DFT results

vacuum-separated ZrO2 (011) slab containing 8 cation planes and constructed from the non-centrosymmetric orthorhombic structure (space group Pca2_1), polar axis [001], H2O-covered surfaces (2 H2O/38 Å² each) by PBEsol on r²SCAN+rVV10 geometries (remark: the same calculation in r2SCAN+rVV10 missed its lab check; includes the effect of the field from its faces' net charge; it may have no barrier to the lower form; rough, as the bare film leaves this phase; only metastable) → energy change from the bare film (per H2O taken up, negative if favorable) -1.066 eV
substrate-free HfO2 film 8 cation layers thick, cut parallel to the (100) plane of the tetragonal P42/nmc crystal, indexed with a = 3.6 Å, b = 3.6 Å, c = 5.2 Å, coverage of 3 HCl per 37 Å² on each surface by one-shot HSE06 on r²SCAN+rVV10 orbitals and geometries (remark: not checked against measurements; rough, as the bare film leaves this phase) → energy change from the bare film (per HCl taken up, negative if favorable) -1.089 eV
a free-standing (011) film of 8 cation layers cut from polar orthorhombic (Pca21) Hf0.5Zr0.5O2, polar axis c, Hf and Zr in alternate planes, 1×2 cell, with 3 × (F⁻ added on the positive face and O replaced by F on the negative face) per 75 Å² cell by one-shot HSE06 on r²SCAN+rVV10 orbitals and geometries (remark: not checked against measurements; includes the effect of the field from its faces' net charge; rough, as the bare film leaves this phase) → energy change from the bare film (per pair of charges put on the faces, taking up HF and giving off H2O, negative if favorable) -1.846 eV